When rutile TiO2 with 1 Y_Ti and 1 H_i per 16-f.u. cell (most stable configuration found, cell and ions fully relaxed, P1 symmetry, ideal rutile axes (a ≤ b)) is calculated with PBEsol (remark: not checked against measurements; the rutile cell can't hold a distortion that may lower it; undoped rutile TiO2 comes out much too soft; includes local shifts around the defects), the mean polar displacement of Ti along a is 0.021 Å, the mean polar displacement of Ti along b is 0.019 Å and the mean polar displacement of Ti along c is 0.042 Å.

We ran rev-vdW-DF2 on the reaction Ir(CH2CHCHCH2)(Cp)* + O* → Ir(CH2CHCCH2)(Cp)* + OH* on Ir(111) (remark: this method puts whole depositions too far uphill) and found that its reaction energy (each species adsorbed separately) is -2.93 eV.